DFT results

When the (10-10) surface plane of 6H-Ba3NiRu2O9 (terminated by a half-occupied layer of Ba2Ni2, with O beneath) is calculated with r2SCAN+U, the filled surface states above valence top is 0.30 eV, the empty surface states below conduction bottom is 0.11 eV and the tensile surface stress averaged over directions is -0.1 N/m.
When the (010) surface of Ba2Y2O5 in C2/m (ending in Ba2Y2O5 over Ba2Y2O5) is calculated with DFT (r2SCAN), the filled surface states above valence top is 0.16 eV, the empty surface states below conduction bottom is 0.31 eV and the tensile surface stress averaged over directions is 1.2 N/m.
When the (10-1) surface plane of X2-Y2SiO5 in C2/c (O-terminated, with O and Y beneath) is calculated with DFT (r2SCAN), the filled surface states above valence top is 0.42 eV, the empty surface states below conduction bottom is 0.21 eV and the tensile surface stress averaged over directions is 1.0 N/m.
When the (110) surface of LaNiSb in F-43m (ending in LaNiSb over LaNiSb) is calculated with DFT (r2SCAN), the filled surface states above valence top is 0.14 eV, the empty surface states below conduction bottom is 0.11 eV and the tensile surface stress averaged over directions is 1.3 N/m.
When the (010) surface plane of Ba2SrAs4 in Fdd2 (BaAs-terminated, with SrAs2 beneath) is calculated with r2SCAN+rVV10, the filled surface states above valence top is 0.19 eV and the tensile surface stress averaged over directions is 0.8 N/m.
When the (001) surface of SrAgSeF in P4/nmm (ending in half a plane of Ag over Se) is calculated with DFT (r2SCAN), the filled surface states above valence top is 0.48 eV and the tensile surface stress averaged over directions is -0.9 N/m.
We ran DFT (r2SCAN) on the (11-1) surface plane of wolframite-type InNbO4 (O-terminated, with O and O beneath) and found that its filled surface states above valence top is 0.25 eV and its tensile surface stress averaged over directions is 2.0 N/m.
When the (101) surface plane of Ba(OH)I in Pnma (I-terminated, with H beneath) is calculated with r2SCAN+rVV10, the filled surface states above valence top is 0.53 eV and the tensile surface stress averaged over directions is 0.3 N/m.
We ran DFT (r2SCAN) on the (10-11) surface plane of K3Nb3O6(BO3)2 in P-62m (terminated by a half-occupied layer of NbO, with K beneath) and found that its filled surface states above valence top is 0.27 eV and its tensile surface stress averaged over directions is 0.9 N/m.
We ran DFT (r2SCAN) on the (110) surface plane of InAlN2 in I-42d (N-terminated, with InAl beneath) and found that its filled surface states above valence top is 0.37 eV and its tensile surface stress averaged over directions is -0.4 N/m.
When the (001) surface plane of Ca(N3)2 in Fddd (terminated by a half-occupied layer of N, with Ca beneath) is calculated with DFT (r2SCAN), the filled surface states above valence top is 0.71 eV and the tensile surface stress averaged over directions is -0.3 N/m.
We ran r2SCAN+U on the (102) surface plane of BaV3O8 in P-1 (terminated by a half-occupied layer of O, with O beneath) and found that its filled surface states above valence top is 0.18 eV and its tensile surface stress averaged over directions is 0.1 N/m.
When the (11-20) surface plane of Li2(BH4)(NH2) in R-3 (H-terminated, with 2 H and Li beneath) is calculated with DFT (r2SCAN), the filled surface states above valence top is 0.53 eV and the tensile surface stress averaged over directions is -0.1 N/m.
When the (011) surface plane of CoCrO4 in Cmcm (terminated by 4 O, with Cr beneath) is calculated with r2SCAN+U, the filled surface states above valence top is 0.12 eV and the tensile surface stress averaged over directions is 0.4 N/m.
We ran r2SCAN+rVV10 on the (100) surface plane of RbNaS in P4/nmm (terminated by a half-occupied layer of RbNaS, with RbNaS beneath) and found that its filled surface states above valence top is 0.71 eV, its empty surface states below conduction bottom is 0.58 eV and its tensile surface stress averaged over directions is 0.0 N/m.
We ran r2SCAN+U on the (111) surface of YWO4 in Cmmm (ending in O over O and YW) and found that its filled surface states above valence top is 0.40 eV and its tensile surface stress averaged over directions is 1.5 N/m.
When the (01-1) surface plane of Y4Zr3O12 in P-1 (terminated by 2 O, with O beneath) is calculated with DFT (r2SCAN), the filled surface states above valence top is 0.58 eV and the tensile surface stress averaged over directions is 2.4 N/m.
When the (110) surface plane of AgAlGe2O6 in C2/c (terminated by a half-occupied layer of O, with a half-occupied layer of O and Ag beneath) is calculated with DFT (r2SCAN), the filled surface states above valence top is 1.36 eV and the tensile surface stress averaged over directions is 1.5 N/m.
We ran r2SCAN+U on the (100) surface plane of Cu2NiO3 in Pmmn (Cu2NiO3-terminated, with Cu2NiO3 beneath) and found that its filled surface states above valence top is 0.19 eV, its empty surface states below conduction bottom is 0.55 eV and its tensile surface stress averaged over directions is 2.3 N/m.
When the (110) surface plane of CaFe5O7 in Cmcm (terminated by a half-occupied layer of O, with a half-occupied layer of Fe, a half-occupied layer of O and 2 O beneath) is calculated with r2SCAN+U, the filled surface states above valence top is 0.12 eV and the tensile surface stress averaged over directions is 0.0 N/m.
We ran DFT (r2SCAN) on the (110) surface plane of AgAl5S8 in F-43m (terminated by S (out of AlS2), with AlS (out of AlS2) and AgAl3S4 beneath) and found that its filled surface states above valence top is 0.10 eV and its tensile surface stress averaged over directions is 0.9 N/m.
When the (010) surface plane of Ca2LaRuO6 in Pc (O-terminated, with O and CaO beneath) is calculated with DFT (r2SCAN), the filled surface states above valence top is 0.19 eV and the tensile surface stress averaged over directions is 0.3 N/m.
When the (130) surface plane of Ba4In6O13 in Iba2 (O-terminated, with InO, O and Ba beneath) is calculated with DFT (r2SCAN), the filled surface states above valence top is 0.26 eV and the tensile surface stress averaged over directions is -0.4 N/m.
When the (111) surface plane of SrIrO4 in C2/c (O-terminated, with O and O beneath) is calculated with DFT (r2SCAN), the filled surface states above valence top is 0.43 eV and the tensile surface stress averaged over directions is -0.1 N/m.
When the (001) surface plane of KCdCl3 in Pnma (Cl-terminated, with Cd beneath) is calculated with r2SCAN+rVV10, the filled surface states above valence top is 0.45 eV and the tensile surface stress averaged over directions is 0.0 N/m.
When the (103) surface of NdOCl in P4/nmm (ending in Cl over NdO) is calculated with DFT (r2SCAN) (remark: 4f levels left out), the filled surface states above valence top is 0.27 eV, the empty surface states below conduction bottom is 0.32 eV and the tensile surface stress averaged over directions is 1.1 N/m.
When the (101) surface of Hf2Pt2InSb in I-42d (ending in half a plane of Pt over HfSb) is calculated with DFT (r2SCAN), the filled surface states above valence top is 0.13 eV, the empty surface states below conduction bottom is 0.54 eV and the tensile surface stress averaged over directions is 1.2 N/m.
When the (001) surface of Rb3NpO4(OH)2·H2O in P21/c (ending in Rb over O) is calculated with DFT (r2SCAN), the filled surface states above valence top is 0.31 eV and the tensile surface stress averaged over directions is 0.1 N/m.
We ran DFT (r2SCAN) on the (101) surface plane of BaHf(PO4)2 in C2/m (O-terminated, with O and 2 O beneath) and found that its filled surface states above valence top is 0.80 eV and its tensile surface stress averaged over directions is 2.0 N/m.
When the (101) surface plane of stibnite (Sb2S3) (S-terminated, with S beneath) is calculated with r2SCAN+rVV10, the filled surface states above valence top is 0.13 eV and the tensile surface stress averaged over directions is 0.2 N/m.
We ran DFT (r2SCAN) on the (100) surface plane of BaInNbO5 in C2/c (O-terminated, with O and BaInNbO beneath) and found that its filled surface states above valence top is 0.51 eV and its tensile surface stress averaged over directions is 0.9 N/m.
We ran r2SCAN+U+rVV10 on the (100) surface of Mn(OH)Cl in Pnma (ending in Cl (out of OHCl) over Mn, OH (out of OHCl), OHCl, Mn, Mn, OHCl and OHCl) and found that its filled surface states above valence top is 0.86 eV, its empty surface states below conduction bottom is 0.15 eV and its tensile surface stress averaged over directions is 0.6 N/m.